Calculated properties

[G0W0@ωB97X-D3(BJ)//ωB97X-D3(BJ)] gaseous Si(OH)2(OMe)2, name: dihydroxydimethoxysilane (remark: not checked against measurements): binding energy of occupied level 12 counted down from the HOMO, degenerate levels counted once = 22.7 eV, binding energy of occupied level 13 counted down from the HOMO, degenerate levels counted once = 31.2 eV, binding energy of occupied level 14 counted down from the HOMO, degenerate levels counted once = 32.3 eV